DFT results

Crystal, Symmetry, Case, Theory, Remark, Result
CrCS, Pmn21, "-1.5% uniaxial strain along [001], other dimensions held", PBEsol, -, "D(E) averaged from about 0.2 eV below to about 0.2 eV above EF 0.622 states/eV per atom; ΔE vs. the undeformed cell 3.262 meV/atom; σ (uniaxial, tension positive) -6.310 GPa"
MnNi2Ge2, Cmcm, -1% biaxial strain in the (100) plane, PBE, doubtful, D(E) averaged from about 0.2 eV below to about 0.2 eV above EF 1.557 states/eV per atom; ΔE vs. the undeformed cell 1.430 meV/atom; half-trace of the in-plane stress tensor (compression negative) -1.595 GPa
EuZn2PAs, P3m1, +3.6% shear strain between [11-20] and [1-100], PBE, doubtful, D(E) averaged from about 0.2 eV below to about 0.2 eV above EF 0.369 states/eV per atom; spin polarization P close to the Fermi level 83.81 %
CdSb, P4/mmm, -, optB88-vdW, -, D(E) averaged from about 0.2 eV below to about 0.2 eV above EF 0.466 states/eV per atom
TiNbO4, I-4m2, -, PBE, -, D(E) averaged from about 0.2 eV below to about 0.2 eV above EF 0.584 states/eV per atom; spin polarization P close to the Fermi level 71.87 %; largest on-site spin moment 0.356 Bohr magnetons; energy difference ΔE with respect to the Pmn21 phase 9.65 meV/atom
FeCoP, Amm2, -, RPBE, -, D(E) averaged from about 0.2 eV below to about 0.2 eV above EF 0.514 states/eV per atom; spin polarization P close to the Fermi level -71.44 %; largest on-site spin moment 2.105 Bohr magnetons
Ba2Ag2CSe, P-6m2, at 1 GPa, PBEsol, doubtful, D(E) averaged from about 0.2 eV below to about 0.2 eV above EF 0.093 states/eV per atom
Pb2TeS, Ima2, -, TPSS, doubtful, D(E) averaged from about 0.2 eV below to about 0.2 eV above EF 0.135 states/eV per atom
Heusler Ni2MnSn, -, +1.6% biaxial strain in the (111) plane, BLYP, -, D(E) averaged from about 0.2 eV below to about 0.2 eV above EF 0.651 states/eV per atom; average Fermi velocity 4.405 10⁵ m/s; spin polarization P close to the Fermi level -28.83 %; largest on-site spin moment 3.600 Bohr magnetons
ZrTiVN3, P3m1, -, PBE, -, D(E) averaged from about 0.2 eV below to about 0.2 eV above EF 0.524 states/eV per atom
PdAuAg6, P4/mmm, -1% uniaxial strain along [001], MS2, -, D(E) averaged from about 0.2 eV below to about 0.2 eV above EF 0.234 states/eV per atom
Hf2NiCu, Amm2, +0.8% biaxial strain in the (010) plane, PBE, "doubtful: the average over energy may be far from the value at the Fermi level itself, and can even change the other way", D(E) averaged from about 0.2 eV below to about 0.2 eV above EF 0.978 states/eV per atom
LaNi4Ga, P-6m2, -, PBEsol, -, D(E) averaged from about 0.2 eV below to about 0.2 eV above EF 0.613 states/eV per atom
Si-II, -, +2% biaxial strain in the (001) plane, PBE, -, D(E) averaged from about 0.2 eV below to about 0.2 eV above EF 0.369 states/eV per atom; average Fermi velocity 12.54 10⁵ m/s; ΔE vs. the undeformed cell 7.077 meV/atom; half-trace of the in-plane stress tensor (compression negative) 3.662 GPa
NbV2MoS6, R3, "+1.5% biaxial strain in the (0001) plane, other dimensions held", PBE, doubtful, D(E) averaged from about 0.2 eV below to about 0.2 eV above EF 0.613 states/eV per atom; spin polarization P close to the Fermi level 12.17 %; largest on-site spin moment 0.998 Bohr magnetons
Bi2TiAlO6, P4/mmm, -, r2SCAN, -, D(E) averaged from about 0.2 eV below to about 0.2 eV above EF 0.290 states/eV per atom
FeB4, Pnnm, at 10 GPa, RPBE, -, D(E) averaged from about 0.2 eV below to about 0.2 eV above EF 0.332 states/eV per atom
WMoCo6, P-6m2, -0.5% biaxial strain in the (0001) plane, LDA, -, D(E) averaged from about 0.2 eV below to about 0.2 eV above EF 0.988 states/eV per atom; spin polarization P close to the Fermi level 0.34 %; largest on-site spin moment 0.161 Bohr magnetons
NbAg, P4/nmm, -, MS2, -, D(E) averaged from about 0.2 eV below to about 0.2 eV above EF 0.769 states/eV per atom; average Fermi velocity 4.101 10⁵ m/s
Co2PBr, P-6m2, -1% biaxial strain in the (0001) plane, r2SCAN, doubtful, D(E) averaged from about 0.2 eV below to about 0.2 eV above EF 0.321 states/eV per atom
MoAg, Cmmm, -, PBEsol, -, D(E) averaged from about 0.2 eV below to about 0.2 eV above EF 0.717 states/eV per atom; average Fermi velocity 5.445 10⁵ m/s
Cr2Mn2C, P4/mmm, -, LDA, -, D(E) averaged from about 0.2 eV below to about 0.2 eV above EF 1.134 states/eV per atom
ZrSeTe, -, sheet, WC, -, D(E) averaged from about 0.2 eV below to about 0.2 eV above EF 0.275 states/eV per atom
B2 AlIr, Pm-3m, -, WC, "doubtful: the average over energy may be far from the value at the Fermi level itself, and can even change the other way", D(E) averaged from about 0.2 eV below to about 0.2 eV above EF 0.320 states/eV per atom